DFT results

HSE06 predicts that cubic CoLi3S4 [#215] has a computed least direct gap of 2.22 eV.
HSE06 gives orthorhombic CdBaNa2P2 [#26] a computed least direct gap of 0.89 eV.
HSEsol predicts that monoclinic cesium dititanate (Cs2Ti2O5) [#12] has a computed least direct gap of 5.26 eV, a density of 4.70 g/cm³ and an energy above competing phases of -15 meV/atom.
r²SCAN predicts that monoclinic LiHB2O4 [#4] has a computed least direct gap of 7.47 eV.
HSE06 gives Tl2PbZrS4 [C2/c] a computed least direct gap of 2.28 eV.
r²SCAN gives rhombohedral AlGdF6 [#148] a computed least direct gap of 6.72 eV.
HSE06 predicts that tetragonal AlCuI4 [#82] has a computed least direct gap of 3.84 eV.
HSE06 predicts that orthorhombic Pb3Te2Se [#44] has a computed least direct gap of 1.02 eV.